First-principles data

Task: estimate the ωB97M-V//ωB97X-D3(BJ) result for gaseous HfF(NH2) (name: amidofluorohafnium) (remark: the spin-orbit correction may lower a closed shell slightly too much).
Answer: Hf 6s share of the orbital emptied by vertical ionization 68 %, Hf 5d share of the orbital emptied by vertical ionization 24 %, share of the orbital emptied by vertical ionization that lies outside the free atoms' occupied shells 6 % and root-mean-square radius of the orbital emptied by vertical ionization 1.8 Å

Q: What does ωB97M-V//ωB97X-D3(BJ) give for gaseous HfO(OH) (name: hydroxooxohafnium)?
A: The Hf 6s share of the orbital emptied by vertical ionization is 67 %, the Hf 5d share of the orbital emptied by vertical ionization is 20 %, the share of the orbital emptied by vertical ionization that lies outside the free atoms' occupied shells is 10 % and the root-mean-square radius of the orbital emptied by vertical ionization is 1.8 Å.

Q: What does ωB97M-V//ωB97X-D3(BJ) give for gaseous HfCp(NH2) (name: amido(cyclopentadienyl)hafnium) (remark: spin-contaminated)?
A: The Hf 6s share of the orbital emptied by vertical ionization is 50 %, the Hf 5d share of the orbital emptied by vertical ionization is 44 % and the root-mean-square radius of the orbital emptied by vertical ionization is 1.8 Å.

Q: What does ωB97M-V//ωB97X-D3(BJ) give for gaseous HfH(NMe2) (name: (dimethylamido)hydridohafnium) (remark: the spin-orbit correction may lower a closed shell slightly too much)?
A: The Hf 6s share of the orbital emptied by vertical ionization is 49 %, the Hf 5d share of the orbital emptied by vertical ionization is 41 %, the share of the orbital emptied by vertical ionization that lies outside the free atoms' occupied shells is 6 % and the root-mean-square radius of the orbital emptied by vertical ionization is 1.8 Å.

Q: What does ωB97M-V//ωB97X-D3(BJ) give for gaseous HfCpF (name: (cyclopentadienyl)fluorohafnium) (remark: spin-contaminated; not a one-electron transition, so may not be a spectrum's first strong band)?
A: The Hf 6s share of the orbital emptied by vertical ionization is 54 %, the Hf 5d share of the orbital emptied by vertical ionization is 41 % and the root-mean-square radius of the orbital emptied by vertical ionization is 1.8 Å.

Q: What does ωB97M-V//ωB97X-D3(BJ) give for gaseous HfEt(NMe2) (name: (dimethylamido)(ethyl)hafnium) (remark: the spin-orbit correction may lower a closed shell slightly too much)?
A: The Hf 6s share of the orbital emptied by vertical ionization is 54 %, the Hf 5d share of the orbital emptied by vertical ionization is 36 %, the share of the orbital emptied by vertical ionization that lies outside the free atoms' occupied shells is 5 % and the root-mean-square radius of the orbital emptied by vertical ionization is 1.9 Å.

Task: estimate the ωB97M-V//ωB97X-D3(BJ) result for gaseous Hf(OMe)2 (name: dimethoxohafnium).
Answer: Hf 6s share of the orbital emptied by vertical ionization 69 %, Hf 5d share of the orbital emptied by vertical ionization 25 % and root-mean-square radius of the orbital emptied by vertical ionization 1.9 Å

Q: What does ωB97M-V//ωB97X-D3(BJ) give for gaseous HfHCl (name: chlorohydridohafnium) (remark: spin-contaminated)?
A: The Hf 6s share of the orbital emptied by vertical ionization is 47 %, the Hf 5d share of the orbital emptied by vertical ionization is 43 %, the share of the orbital emptied by vertical ionization that lies outside the free atoms' occupied shells is 7 % and the root-mean-square radius of the orbital emptied by vertical ionization is 1.7 Å.

Q: What does ωB97M-V//ωB97X-D3(BJ) give for gaseous HfFCl (name: chlorofluorohafnium)?
A: The Hf 6s share of the orbital emptied by vertical ionization is 65 %, the Hf 5d share of the orbital emptied by vertical ionization is 28 %, the share of the orbital emptied by vertical ionization that lies outside the free atoms' occupied shells is 5 % and the root-mean-square radius of the orbital emptied by vertical ionization is 1.8 Å.

Q: What does ωB97M-V//ωB97X-D3(BJ) give for gaseous HfF2 (name: hafnium difluoride) (remark: the spin-orbit correction may lower a closed shell slightly too much)?
A: The Hf 6s share of the orbital emptied by vertical ionization is 72 %, the Hf 5d share of the orbital emptied by vertical ionization is 21 %, the share of the orbital emptied by vertical ionization that lies outside the free atoms' occupied shells is 5 % and the root-mean-square radius of the orbital emptied by vertical ionization is 1.8 Å.